Computed values

| Crystal | Space group | Case | experiment | Theory | Remark | Surface energy γ [J/m²] |
|---|---|---|---|---|---|---|
| GeSc2SeTe3(010) slab | #44 | 8.6 Å film | - | DFT-r2SCAN | doubtful: it includes the strain energy of another functional's geometry | 0.32 |
| MgO (magnesium oxide) | - | (110)-oriented surface, 18.0 Å film | MgO (Fm-3m): surface energy 1.2 J/m² (298 K) | LAK | doubtful: it includes the strain energy of another functional's geometry | 2.43 |
| MgGeO3(001) slab | #12 | 12.5 Å film | - | MACE-MPA-0 (machine-learned potential) | - | 0.64 |
| monoclinic ZrO2 | P21/c | (001) surface, 10.3 Å film | ZrO2 (monoclinic, P21/c): mean surface energy 3.4 J/m² (surface enthalpy, anhydrous surface, averaged over facets, calorimetry on nanoparticles) | PET-OMat-S (machine-learned potential) | doubtful | 1.23 |
| TiIrO4 | I-4m2 | (100) surface, 7.7 Å film | - | SevenNet-l3i5 (machine-learned potential) | - | 0.57 |
| HfNiSi2 (hafnium nickel silicide) | #31 | (100)-oriented surface, 5.8 Å film | - | DFT-PBE | - | 1.40 |
| TiAuAg2 | P4/mmm | (110) surface, 7.1 Å film | - | SevenNet-0 (machine-learned potential) | - | 0.81 |
| Al(001) slab | - | 10.0 Å film | Al (Fm-3m): mean surface energy 1.14 J/m² (in ultra high vacuum or helium) | r²SCAN+D3(BJ) | - | 1.34 |
| beta-LiPb(110) slab | - | 12.4 Å film | - | DFT-r2SCAN | doubtful: it includes the strain energy of another functional's geometry | 0.44 |
| TaMoN2 | P-3m1 | (10-10) surface, 7.5 Å film | - | DFT-PBE | - | 2.02 |
| thortveitite-type Sc2Si2O7(110) slab | - | 15.4 Å film | - | MACE-MPA-0+D3(BJ) (machine-learned potential) | - | 1.16 |
| C49-TiSi2(100) slab | - | 8.9 Å film | - | DFT-r2SCAN | doubtful: it includes the strain energy of another functional's geometry | 2.13 |
| orthorhombic NiGe(001) slab | #62 | 8.8 Å film | - | DFT (LDA) | doubtful: it includes the strain energy of another functional's geometry | 1.88 |
| Sc2TiSiO7(010) slab | #8 | 13.1 Å film | - | rev-vdW-DF2+U | doubtful: it includes the strain energy of another functional's geometry | 1.39 |
| TiVC2 (titanium vanadium carbide) | #166 | (10-10)-oriented surface, 4.3 Å film | - | PET-OMat-S (machine-learned potential) | - | 3.59 |
| CoP2 | P21/c | (010) surface, 8.3 Å film | - | PW91 | doubtful: it includes the strain energy of another functional's geometry | 1.71 |
| intermetallic Mn2ZnAl(110) slab | #123 | 5.7 Å film | - | PET-OMat-S (machine-learned potential) | - | 1.67 |
| Bi3SbSe3Te3(010) slab | #8 | 8.5 Å film | - | DFT-PBE | doubtful: it includes the strain energy of another functional's geometry | 0.42 |
| intermetallic CoTi(110) slab | #221 | 8.3 Å film | - | MEAM (force field) | - | 2.69 |
| wurtzite InSb(11-20) slab | - | 4.6 Å film | - | PET-OMAD-S (machine-learned potential) | - | 0.36 |
| In(0001) slab | #194 | 5.4 Å film | In (I4/mmm): mean surface energy 0.63 J/m² (generally measured just below melting point) | WC | doubtful: it includes the strain energy of another functional's geometry | 0.44 |
| InGaSb2 | P3m1 | (11-20) surface, 6.7 Å film | - | SevenNet-l3i5 (machine-learned potential) | - | 0.30 |
| theta-Al2Cu(101) slab | #140 | 9.5 Å film | - | PBE+D4 | doubtful: it includes the strain energy of another functional's geometry | 1.58 |
| GaP (gallium phosphide) | - | (110)-oriented surface, 9.6 Å film | surface energy 1.9 J/m² (zinc-blende, (110) face) | PET-OMAD-S (machine-learned potential) | - | 0.88 |
| intermetallic PtAu(11-20) slab | #187 | 5.6 Å film | - | EAM (force field) | - | 0.82 |
| CaAgZn | C2/m | (001) surface, 10.6 Å film | - | PET-OMat-S (machine-learned potential) | - | 0.52 |
| K | Im-3m | (001) surface, 5.2 Å film | K (Im-3m): mean surface energy 0.12 J/m² | DFT-r2SCAN | doubtful: it includes the strain energy of another functional's geometry | 0.12 |
| Sr3Fe2O5 (strontium iron oxide) | #71 | (010)-oriented surface, 3.8 Å film | - | DFT-r2SCAN | doubtful: it includes the strain energy of another functional's geometry | 0.78 |
| Ir2AlSi2 (iridium aluminum silicide) | #164 | (10-10)-oriented surface, 7.1 Å film | - | DFT-PBE | doubtful: it includes the strain energy of another functional's geometry | 1.76 |
| intermetallic CoFe(11-20) slab | #166 | 7.6 Å film | - | PET-OMat-S (machine-learned potential) | - | 2.44 |
| intermetallic Mg10CdPb(10-10) slab | #189 | 4.8 Å film | - | DFT (LDA) | doubtful: it includes the strain energy of another functional's geometry | 0.92 |
| Ga2Al2GeO8(001) slab | #12 | 22.9 Å film | - | DFT (LDA) | doubtful: it includes the strain energy of another functional's geometry | 1.82 |